First-principles data

Crystal; Symmetry; System; Theory; Remark; Result
4H-SiC(11-20) with H on all other sites; -; reaction H(g) + CH3* → CH4(g) (abstraction by a radical) at a surface Si atom, co-adsorbed H on an adjacent C, slab supercell with 1.07 nm² surface area per side; HSE06-D3(BJ)//r2SCAN+rVV10 with a CCSD(T) cluster correction; not checked against measurements; "adsorption energy before reaction, E(adsorbed) − E(separated) -0.01 eV; reaction energy from separated reactants to separated products -0.86 eV; energy change from separated reactants to products still adsorbed on the surface -1.02 eV; energy cost of desorbing the gaseous product from the surface 0.15 eV"
TaN; Fm-3m; free-standing 0.78 nm thick (110) film, 5 atomic layers; PBEsol on rescaled r2SCAN geometries; -; Fermi-level DOS per atom 0.428 states/(eV atom)
amorphous In-Ga-Zn oxide (In:Ga:Zn = 2:1:1); -; "O atom (bonded to 2 In and 1 Ga; 1.87 Å from the defect) at interstitial H (charge +1; as a hydroxyl; nearest metals Ga at 2.3 Å, In at 2.6 Å, In at 2.8 Å, Ga at 3.1 Å and In at 3.2 Å)"; LAK on r2SCAN geometries; "such values missed their lab check; a learned potential made the glass; includes a lasting rearrangement of the glass"; electric quadrupole coupling constant C_Q of the O-17 nucleus 3.30 MHz
Ru2Al3; I4/mmm; C at a vacancy of Al near Al on Ru's site; DFT-r2SCAN; -; C offset from the closest perfect-lattice Al site 0.90 Å